DFT results

When a neutral Ge vacancy (VGe) in ordered Pt2Ge0.5Si0.5 (Cmmm, no. 65) (24 atoms per supercell, pure elements as reference) is calculated with PET-OMAD-S (machine-learned potential), the formation energy is 2.30 eV. We ran EAM (force field) on Al3 Cu1 Pt1 (P3m1, no. 156) (remark: doubtful: it relaxed to a cell whose proportions differ from the given one's by over 8%) and found that its volume is 15.8 Å³ per atom.